PdAuSn (space group I4mm) (on the lattice of AgAuSn) was studied in DFT-PBEsol, where its mean nearest-neighbor separation equals 2.825 Å and its average distance from the Pd site to its 10 nearest neighbors equals 2.938 Å. PdAuNiSn₂ (space group P3m1) (+1% biaxial strain in the (10-10) plane, other dimensions held) was studied in DFT-r2SCAN, where its mean nearest-neighbor separation equals 2.669 Å, its shortest bond length from Au to its first coordination sphere equals 2.686 Å and its distance from Au to its farthest first-shell neighbor equals 3.305 Å. TiAgF₆ (space group P1̄) (+1.5% biaxial strain in the (001) plane, other dimensions held) was studied in DFT-r2SCAN, where its mean nearest-neighbor separation equals 1.900 Å, its shortest bond length from Ti to its first coordination sphere equals 1.829 Å and its distance from Ti to its farthest first-shell neighbor equals 1.902 Å. Within DFT-HSE06, ordered In₀.₆₂₅Al₀.₃₇₅P (space group Cm) (on the lattice of In5Al3As8) is found to have a mean nearest-neighbor separation of 2.522 Å and an average distance from the P site to its 4 nearest neighbors of 2.575 Å. Within DFT-HSE06, ordered Cd₀.₂₅Hg₀.₂₅Zn₀.₅Se (space group P4̄2m) (+4.5% shear strain between [110] and [001]) is found to have a mean nearest-neighbor separation of 2.519 Å, a shortest bond length from Cd to its first coordination sphere of 2.634 Å and a distance from Cd to its farthest first-shell neighbor of 2.655 Å. Within DFT-r2SCAN, Mg₄BiAsN₆ (space group Cm) (on the lattice of Mg4BiSbN6) is found to have a mean nearest-neighbor separation of 1.980 Å and an average distance from the As site to its 4 nearest neighbors of 1.839 Å. Within DFT-r2SCAN, InSbNAs (space group R3m) (on the lattice of InGaNAs) is found to have a mean nearest-neighbor separation of 2.249 Å and an average distance from the Sb site to its first coordination shell of 2.237 Å. ZrNbN₂ (space group P4/mmm) (+1.12% shear strain between [110] and [001]) was studied in DFT-r2SCAN, where its mean nearest-neighbor separation equals 2.248 Å, its shortest bond length from N to its first coordination sphere equals 2.248 Å and its distance from N to its farthest first-shell neighbor equals 2.252 Å. Rb2PbO3 (space group Cmc21) (on the lattice of Cs2PbO3) was studied in DFT-PBEsol, where its mean nearest-neighbor separation equals 2.387 Å and its average distance from the Rb site to its 6 nearest neighbors equals 3.070 Å. Within DFT-r2SCAN, chalcopyrite-type CuPN₂ (-2.4% biaxial strain in the (110) plane, other dimensions held) is found to have a mean nearest-neighbor separation of 1.730 Å, a shortest bond length from P to its first coordination sphere of 1.628 Å and a distance from P to its farthest first-shell neighbor of 1.631 Å. Within DFT-r2SCAN, HfTiN₂O (space group I4mm) (+1.6% biaxial strain in the (110) plane, other dimensions held) is found to have a mean nearest-neighbor separation of 1.948 Å, a shortest bond length from O to its first coordination sphere of 1.800 Å and a distance from O to its farthest first-shell neighbor of 1.993 Å. Within DFT-r2SCAN, ordered CuAl₁.₅Ga₀.₅O₄ (space group R3̄m) is found to have a mean nearest-neighbor separation of 1.920 Å, an a-axis length of 5.688 Å, a cell parameter along the c axis of 14.40 Å, an average distance between Al and its 6 nearest neighbours of 1.911 Å and an average distance between Ga and its 6 nearest neighbours of 1.981 Å. Within DFT-r2SCAN, GaAl₂N₂P (space group P3m1) (-2.25% uniaxial strain along [11-20], other dimensions held) is found to have a mean nearest-neighbor separation of 1.978 Å, a shortest bond length from Ga to its first coordination sphere of 1.957 Å and a distance from Ga to its farthest first-shell neighbor of 2.021 Å. Cd2Ga2O5 (space group R3m) (on the lattice of Zn2Ga2O5) was studied in DFT-r2SCAN, where its mean nearest-neighbor separation equals 1.941 Å and its average distance from the Cd site to its 4 nearest neighbors equals 2.041 Å. tetragonal BaMoO₄ (+1.5% biaxial strain in the (001) plane, other dimensions held) was studied in DFT-r2SCAN, where its mean nearest-neighbor separation equals 1.941 Å, its shortest bond length from Mo to its first coordination sphere equals 1.775 Å and its distance from Mo to its farthest first-shell neighbor equals 1.775 Å. Na4H2O2BrCl (space group Pm) (-3% uniaxial strain along [010], other dimensions held) was studied in DFT-HSE06, where its mean nearest-neighbor separation equals 1.859 Å, its shortest bond length from O to its first coordination sphere equals 0.961 Å and its distance from O to its farthest first-shell neighbor equals 0.962 Å. LaScCu₂O₄ (space group P3̄m1) (on the lattice of YScCu2O4) was studied in DFT-r2SCAN, where its mean nearest-neighbor separation equals 1.884 Å and its average distance from the La site to its 6 nearest neighbors equals 2.317 Å. MgCu₄Al (space group F4̄3m) (on the lattice of MgCu4In) was studied in DFT-r2SCAN, where its mean nearest-neighbor separation equals 2.609 Å and its average distance from the Al site to its 16 nearest neighbors equals 2.927 Å. MgLuNO (space group P4/mmm) (on the lattice of MgScNO) was studied in DFT-r2SCAN, where its mean nearest-neighbor separation equals 2.185 Å and its average distance from the Lu site to its 6 nearest neighbors equals 2.197 Å. Nb₄Au₃ (space group P6/mmm) (on the lattice of Nb4Cu3) was studied in DFT-r2SCAN, where its mean nearest-neighbor separation equals 2.531 Å and its average distance from the Au site to its 4 nearest neighbors equals 2.472 Å. Within DFT-r2SCAN, LaRu₂GeP (space group I4mm) (on the lattice of SrRu2GeP) is found to have a mean nearest-neighbor separation of 2.538 Å and an average distance from the La site to its 22 nearest neighbors of 3.534 Å. Rh₃Ir (space group Pm3̄m) (+3% uniaxial strain along [001], other dimensions held) was studied in DFT-r2SCAN, where its mean nearest-neighbor separation equals 2.694 Å, its shortest bond length from Ir to its first coordination sphere equals 2.694 Å and its distance from Ir to its farthest first-shell neighbor equals 2.735 Å. La₂YFe₃Si₆ (space group C2/m) (+1.12% shear strain between [100] and [010]) was studied in DFT-r2SCAN, where its mean nearest-neighbor separation equals 2.499 Å, its shortest bond length from Y to its first coordination sphere equals 3.033 Å and its distance from Y to its farthest first-shell neighbor equals 3.482 Å. Within DFT-r2SCAN, W₃Rh (space group Immm) (on the lattice of W3Ag) is found to have a mean nearest-neighbor separation of 2.699 Å and an average distance from the Rh site to its 14 nearest neighbors of 2.947 Å.